Computed values

Formula & Case & Functional & Remark & Result \\
\hline
conversion of adsorbed HCOOH and adsorbed fluorine into adsorbed HCOO and adsorbed HF on Mo(110) & - & optB88-vdW//rev-vdW-DF2 & not checked against measurements & reaction energy (each species adsorbed separately) 0.62 eV \\
cyclo[CH₂CH₂CHCHCH]* → CpH* + H* on Ir(211) & - & r2SCAN+rVV10//rev-vdW-DF2 & not checked against measurements & reaction energy (each species adsorbed separately) -0.91 eV \\
amorphous TiO₂ surface with an OH density of 4.1 nm⁻² & reaction [C4H9S]* + TiCl4 → Cl* + [C4H9S]TiCl3 at a full inhibitor layer of butanethiol (bound by BuSH + OH* → C4H9S* + H2O; 2.7 per nm²), less one molecule per cell,, cell footprint 1.46 nm² & rev-vdW-DF2//r2SCAN+rVV10 & not checked against measurements; in the adsorbed product the ligand only bridges to the surface; one patch of a glass that a learned potential made & reaction energy (from the separated reactants to the adsorbed products) -0.96 eV \\
the reaction N2H4* → NH2NH* + H* on Ru(0001) precovered with 1.9 (Cp) per nm² & 1.59 nm² cell & optB88-vdW//rev-vdW-DF2 & not checked against measurements & reaction energy (each species adsorbed separately) -0.78 eV \\
CH₃N(CH₂)NH₂(ads) → CH₃N(CH)NH₂(ads) + H(ads) on the Rh(111) surface & - & RPBE//rev-vdW-DF2 & not checked against measurements & reaction energy (each species adsorbed separately) 0.04 eV \\
amorphous Si₃N₄ with surface densities of 4.3 NH₂ and 4.3 NH per nm² & reaction [C2F3O2]* + HfCp(NMe2)3 → NMe2* + [C2F3O2]Hf(C5H5)(NMe2)2 (HfCp(NMe2)3 = (cyclopentadienyl)tris(dimethylamido)hafnium) at a full inhibitor layer of CF3COOH (bound by CF3COOH + NH2* → C2O2F3* + NH3; 3.4 per nm²), cell footprint 1.16 nm² & rev-vdW-DF2//r2SCAN+rVV10 & not checked against measurements; its edge-sharing tetrahedra may be unusually reactive; one patch of a glass that a learned potential made; the slab has a lower form & reaction energy (from the separated reactants to the adsorbed products) -1.28 eV; reaction energy (from the separated reactants to the separated products) -0.86 eV \\
the reaction WCl5* + H* → WCl4* + HCl* on W(110) & - & r2SCAN+rVV10//rev-vdW-DF2 & this method puts whole depositions too far uphill & reaction energy (each species adsorbed separately) 1.68 eV \\
OH-covered m-ZrO₂(1̄11) with 4.5 nm⁻² bridge-bonded OH & etch step *Zr + *OH + HCl(g) + H2O(g) → *Zr-Cl + H2O(g) + H2O(g) (HCl turning OH into H2O, with H2O as the proton's relay), simulation cell with a 1.33 nm² cross-section parallel to the surface & r2SCAN+rVV10 & not checked against measurements & reaction energy (from the separated reactants to the separated products) -0.30 eV; reaction energy (from the separated reactants to the separated products, at the best site found) -0.64 eV; reaction energy (from the separated reactants to the adsorbed products, before desorption) -2.72 eV \\